{"compound": "AlBN2", "space_group": "P3m1", "system": "(11-20) surface, 8.6 Å film", "method": "LDA", "valence band maximum below the vacuum level [eV]": 5.41}
{"compound": "trigonal In2GaSb3", "space_group": "No. 156", "system": "neutral antimony monovacancy (next to 1 Ga and 3 In), relative to the pure elements, supercell of 24 atoms", "method": "PBEsol", "defect formation energy [eV]": 2.04}
{"compound": "LiNbO3-type manganese metastannate", "method": "PET-OMat-S (machine-learned potential)", "remark": "not the ground state", "Voigt–Reuss–Hill shear modulus [GPa]": 70.02, "Hill-averaged Young's modulus [GPa]": 182.0, "stiffness matrix element C11 [GPa]": 265.8, "stiffness matrix element C12 [GPa]": 122.2, "stiffness matrix element C13 [GPa]": 101.5, "stiffness matrix element C33 [GPa]": 200.9}
{"compound": "hexagonal LiAg3", "space_group": "No. 194", "method": "PBEsol", "DOS at EF [states/eV per atom]": 0.317}
{"compound": "cubic boron phosphide", "system": "neutral boron interstitial, cell size N_atoms = 54", "method": "PBE", "max. displacement of host atoms [angstrom]": 0.740}
{"compound": "rhombohedral CuNbO3", "space_group": "No. 167", "system": "(11-20) face, 10.3 Å thin film", "method": "PBEsol", "valence band maximum below the vacuum level [eV]": 5.63}
{"compound": "orthorhombic ordered Ga0.6Al0.4P0.4As0.6", "space_group": "No. 44", "method": "HSE06@PBE", "calculated energy band gap [eV]": 2.02}
{"compound": "Ta3Nb2C5", "space_group": "C2/m", "system": "neutral Nb vacancy, 30-atom cell, from the pure elements", "method": "PBEsol", "defect formation energy [eV]": 4.32}
{"compound": "delta′-dititanium nitride", "space_group": "No. 141", "system": "(001) face, 4.4 Å thin film", "method": "PBEsol", "average nearest-neighbor distance [angstrom]": 2.077, "slab thickness between the outermost nuclei [angstrom]": 2.516, "minimum distance between any two atoms [angstrom]": 2.073}
{"compound": "rhombohedral ordered Cd0.5Zn0.5SnO3", "space_group": "No. 146", "system": "indium-on-zinc substitution, 1-in-4 replacement", "method": "PBE", "substitution energy [eV]": -0.10}
{"compound": "trigonal palladium thiophosphate", "space_group": "No. 164", "system": "freestanding sheet, 3-layer stack", "method": "r²SCAN", "reciprocal of the direction-averaged inverse hole effective mass [m₀]": 1.215}
{"compound": "trigonal Ga3PAsSb", "space_group": "No. 156", "system": "(11-20) face, 4.1 Å thin film", "method": "PBEsol", "valence band maximum below the vacuum level [eV]": 5.20}
{"compound": "hexagonal Ba2PtAuAs2", "space_group": "No. 187", "system": "(11-20) face, 8.8 Å thin film", "method": "PBE", "E_vac − EF [eV]": 3.36}
{"compound": "Al2AsP", "space_group": "P-4m2", "system": "Ge substituting for Al, 1 in 16", "method": "PBE", "remark": "doubtful: the moment doesn't fit the electron count, so bands are partly filled on this k-mesh", "calculated maximum bandgap in the neighbourhood of the Fermi energy [eV]": 1.104, "calculated ε(lowest unoccupied) − ε(highest occupied) [eV]": 0.000}
{"compound": "tetragonal AuCuFe2Bi2", "space_group": "No. 115", "system": "(001) face, 15.2 Å thin film", "method": "PBE", "E_vac − EF [eV]": 3.86}
{"compound": "wurtzite AlN", "space_group": "P63mc", "lab value": "formation enthalpy -76.5 kcal/mol (298 K)", "method": "PBE", "E_f [eV atom⁻¹]": -1.37}